Simulation summary

| compound | symmetry | case | theory | remark | result |
|---|---|---|---|---|---|
| gaseous SiF2Cl | - | name: chlorodifluorosilyl radical | B2GP-PLYP-D3(BJ)//ωB97X-D3(BJ) | - | adiabatic ionization energy 8.54 eV; adiabatic electron affinity 2.55 eV |
| planar-constrained hexagonal h-AlN with 50% of the cations replaced by Er | - | stress-free, one quasi-random Al24Er24N48 cell | HSE06 on r2SCAN+rVV10 geometries | not checked against measurements | energy relative to the wurtzite phase 140.9 meV per formula unit |
| unsupported 5-cation-layer Hf0.5Zr0.5O2 (-111) slab cleaved from the monoclinic P21/c phase | - | Hf and Zr in alternate planes, at +1.5% biaxial strain, bare | r2SCAN+rVV10 | this method missed its lab check | change from the bulk in the spacing between cation layers 1 and 2 (counted from the surface, mean of both faces) 0.4 %; change from the bulk in the spacing between cation layers 2 and 3 (counted from the surface, mean of both faces) 0.0 % |
| amorphous InGaZnO4 | - | In atom (neighbours O at 2.02, 2.10, 2.16, 2.17 and 2.22 Å; nearest metal Ga at 2.92 Å; 2.42 Å from the defect) at an O vacancy (charge +2; the missing O was bonded to 3 In and 1 Ga; nearest metals Ga at 2.1 Å, In at 2.3 Å, In at 2.4 Å, In at 2.5 Å and Zn at 3.1 Å) | r2SCAN ΔSCF | not checked against measurements; a learned potential made the glass; includes a lasting rearrangement of the glass; without the cell's charged background, about 0.2 eV higher per unit of positive charge | core-level In 3d binding-energy shift (relative to its element's mean in the defect-free film) 0.39 eV |
| O-site vacancy in amorphous quaternary In–Ga–Zn–O, In:Ga:Zn = 5:1:6 | - | 162-atom sample no. 7, Fermi level at the conduction band minimum, against ½O2 | r²SCAN | a learned potential made the glass; not checked against measurements; corrected for the glass's own relaxation | lowest formation energy plus long-range migration barrier (charge +2) 2.55 eV |
| gaseous GaMe2(tBu) | - | name: (tert-butyl)dimethylgallium | ωB97M-V//ωB97X-D3(BJ) | not checked against measurements; the ion is at best metastable | adiabatic electron affinity 0.00 eV; anion vertical detachment energy 0.75 eV |
| GeH4 adsorbed on bare C54-TiSi2(001) | - | coverage 0.64 per nm², intact | rev-vdW-DF2 | not checked against measurements; partly dissociated, with a bond stretched by over 18%; the thin slab distorts; the surface is metastable, as it has a lower form; at best metastable, as a reacted form is lower in r2SCAN+rVV10 | adsorption energy (negative if bound) -0.52 eV |
| hexagonal VSi2 | P6222 | V randomly substituted for Si, 5.8 per 100 lattice sites, or 9% of the Si sites | PBEsol | - | typical distance from V to the nearest V 2.56 Å; typical distance from V to the nearest Si 2.48 Å; typical distance from Si to the nearest Si 2.48 Å |
| LiAg2Ge | Fm-3m | - | LAK | not checked against measurements | product ρλ of resistivity and mean free path (constant mean free path) 11.6 ×10⁻¹⁶ Ω m² |
| parallel two-layer InSe with the top layer sliding from BccB to CaaC over an AbbA bottom layer | - | under a vertical pressure of 0.5 GPa, sites lettered from the bottom, anions in capitals | optB86b-vdW | not checked against measurements; sensitive to the choice of valence shells | sliding barrier 26.04 meV per unit cell; sliding barrier per area 1.859 meV/Å²; peak interlayer shear stress 402 MPa |
| HfO2 | Pca21 | C on O's site next to F on O's site, in its lowest form at each charge | HSE06 | unreliable, as a carrier is only weakly bound; not checked against measurements | lowest principal value of the elastic dipole (positive if it expands the crystal) (charge -3, Fermi level at the valence band top) 5.4 eV; middle principal value of the elastic dipole (positive if it expands the crystal) (charge -3, Fermi level at the valence band top) 19.7 eV; highest principal value of the elastic dipole (positive if it expands the crystal) (charge -3, Fermi level at the valence band top) 28.4 eV |
| bare AlN(10-10) | - | C atom (in C3H9Si; bonded to 3 H and Si; one of 2 alike) of reacted SiMe4 (split into C3H9Si (on Al and N) and CH3 (on Al)), coverage 1.08 per nm² | r2SCAN ΔSCF on r2SCAN+rVV10 geometries | its lab check passed, but had no case like this; other products may be lower | core-level C 1s binding energy (from the vacuum level of the adsorbate-free surface, calibrated to one measured line) 289.00 eV |